Simulation summary

Within r2SCAN, rhombohedral B1 N4 P1 Si1 in R3, no. 146 is found to have a 11 component of the elastic stiffness tensor in Voigt notation of 473 GPa, a 12 component of the elastic stiffness tensor in Voigt notation of 119 GPa, a 13 component of the elastic stiffness tensor in Voigt notation of 112 GPa, a 33 component of the elastic stiffness tensor in Voigt notation of 378 GPa, a 44 component of the elastic stiffness tensor in Voigt notation of 39.6 GPa and a 14 component of the elastic stiffness tensor in Voigt notation of -6.8 GPa.
CuMgTi(PO4)3 in R3c was studied in r2SCAN, where its 11 component of the elastic stiffness tensor in Voigt notation equals 245 GPa, its 12 component of the elastic stiffness tensor in Voigt notation equals 108 GPa, its 13 component of the elastic stiffness tensor in Voigt notation equals 83.5 GPa, its 33 component of the elastic stiffness tensor in Voigt notation equals 201 GPa, its 44 component of the elastic stiffness tensor in Voigt notation equals 60.8 GPa and its 14 component of the elastic stiffness tensor in Voigt notation equals 0.1 GPa.
triclinic Na1 O6 Si2 Ti1 in P-1, no. 2 was studied in r2SCAN+U, where its 45 component of the elastic stiffness tensor in Voigt notation equals -0.9 GPa, its 46 component of the elastic stiffness tensor in Voigt notation equals 4.1 GPa and its 56 component of the elastic stiffness tensor in Voigt notation equals -0.4 GPa.
ZnIn2Se3S in P1 was studied in r2SCAN+rVV10, where its 45 component of the elastic stiffness tensor in Voigt notation equals 0.1 GPa, its 46 component of the elastic stiffness tensor in Voigt notation equals 0.0 GPa and its 56 component of the elastic stiffness tensor in Voigt notation equals 0.0 GPa.